PET-MAD-S 1.6+D3(BJ) (machine-learned potential) predicts that a 2D sheet of RhSbSe4 [C2/m] (2L) has an energy of cleavage of 0.41 J m⁻².

r2SCAN+rVV10 predicts that a 2D sheet of SnGeO3 [P2_1/c] (2L) has an energy of cleavage of 0.19 J m⁻².

MACE-MPA-0+D3(BJ) (machine-learned potential) predicts that a 2D sheet of MoWSe2Te2 [Cm] (2L) has an energy of cleavage of 0.50 J m⁻².

rVV10 predicts that a 2D sheet of ZnPS3 [R-3] (1L nanosheet) has an energy of cleavage of 0.34 J m⁻².

rVV10 predicts that a 2D sheet of magnesium platinum oxide MgPt3O8 [R-3m] (1L nanosheet) has an energy of cleavage of 0.46 J m⁻².

rVV10 predicts that a 2D sheet of zirconium vanadium selenide Zr3VSe8 [R-3m] (1L nanosheet) has an energy of cleavage of 0.37 J m⁻².

r2SCAN+D3(BJ) predicts that a sheet of Mo2SSeTe2 [C2/m] (1 layer) has an energy of cleavage of 0.44 J m⁻².

r2SCAN+rVV10 predicts that a 2D sheet of Ti2STe3 [Pm] (1L nanosheet) has an energy of cleavage of 0.32 J m⁻².

PET-MAD-S 1.6+D3(BJ) (machine-learned potential) gives a 2D sheet of AlAsSiS [P3m1] (3L) an energy of cleavage of 0.30 J m⁻².

HSE06+D3 gives a sheet of SiP [R3m] (4 layers) an energy of cleavage of 0.23 J m⁻².

HSE06+D3 gives a 2D sheet of Sb6SSe3Te5 [Cm] (1L nanosheet) an energy of cleavage of 0.24 J m⁻².

r2SCAN+D3(BJ) gives a sheet of PoHgSe2 [C2/m] (4 layers) an energy of cleavage of 0.53 J m⁻².

rVV10 predicts that a 2D sheet of Sc2O2ClBr [Pmm2] (2L) has an energy of cleavage of 0.27 J m⁻².

r2SCAN+D3(BJ)-ATM+SOC predicts that a 2D sheet of palladium tin telluride Pd5SnTe2 [I4/mmm] (2L) has an energy of cleavage of 0.48 J m⁻².

r2SCAN+D3(BJ) predicts that a 2D sheet of ReMoS3Se [P2/m] (2L) has an energy of cleavage of 0.51 J m⁻².

rVV10 predicts that a 2D sheet of SrH2S2 [P-3m1] (4L) has an energy of cleavage of 0.28 J m⁻².

rev-vdW-DF2 gives a sheet of Hf4ZrS10 [C2/m] (1 layer) an energy of cleavage of 0.33 J m⁻².

rev-vdW-DF2 predicts that a sheet of NbSnS2Se2 [C2/m] (1 layer) has an energy of cleavage of 0.34 J m⁻².

rVV10 predicts that a 2D sheet of ScTeI [P3m1] (2L) has an energy of cleavage of 0.37 J m⁻².

r2SCAN+D3(BJ) gives a 2D sheet of Ti2Hf3S4Se6 [Cm] (1L nanosheet) an energy of cleavage of 0.36 J m⁻².

rev-vdW-DF2 gives a 2D sheet of RhSeI [P2_1/m] (1L nanosheet) an energy of cleavage of 0.26 J m⁻².

HSE06+D3 gives a 2D sheet of lanthanum platinum iodide LaPtI [P-3m1] (1L nanosheet) an energy of cleavage of 0.16 J m⁻².

r2SCAN+D3(BJ) predicts that a 2D sheet of Zr3S2Se4 [C2/m] (3L) has an energy of cleavage of 0.37 J m⁻².

rVV10 gives a sheet of Mo3S2SeTe3 [Cm] (2 layers) an energy of cleavage of 0.51 J m⁻².

rVV10 predicts that a 2D sheet of V2MgO2F8 [C2/m] (2L) has an energy of cleavage of 0.18 J m⁻².

r2SCAN+D3(BJ) gives a 2D sheet of zirconium sulfide ZrS2 [R-3m] (3L) an energy of cleavage of 0.33 J m⁻².

rVV10 gives a sheet of Ge8S3Se3Te2 [Cm] (1 layer) an energy of cleavage of 0.48 J m⁻².

r2SCAN+D3(BJ) predicts that a 2D sheet of 2H-MoSSe [P6_3mc] (2L) has an energy of cleavage of 0.50 J m⁻².

DFT (LDA) predicts that a 2D sheet of Ge2Te3 [R-3m] (2L) has an energy of cleavage of 0.39 J m⁻².

r2SCAN+D3(BJ) predicts that a 2D sheet of platinum palladium selenide PtPd3Se8 [C2/m] (1L nanosheet) has an energy of cleavage of 0.53 J m⁻².

r2SCAN+D3(BJ) predicts that a 2D sheet of VHf3S4Se4 [Pm] (1L nanosheet) has an energy of cleavage of 0.36 J m⁻².

rVV10 gives a 2D sheet of Bi4Sb2Se4Te5 [Cm] (2L) an energy of cleavage of 0.41 J m⁻².